{"compound": "an isolated pair of neutral Sc and Ru atoms", "system": "lowest electronic state found, head-on collision, by centre-of-mass energy", "method": "scalar-relativistic r2SCAN", "remark": "not checked against measurements", "minimum interatomic separation R_min in a collision at 1000 eV [Å]": 0.582, "minimum interatomic separation R_min in a collision at 3000 eV [Å]": 0.3998}
{"compound": "clean (110) surface of NiAl", "system": "Ta atom (bonded to 5 F, and to Ni of the surface) of intact adsorbed TaF5, coverage = 1.08/nm2", "method": "r2SCAN+rVV10", "smallest bond length d(Ta–F) [Å]": 1.86, "length of the longest tantalum–fluorine bond [Å]": 2.15, "adsorbate–surface Ta–Ni bond length [Å]": 2.48, "vertical position with respect to the top non-H surface atom prior to adsorption [Å]": 2.3}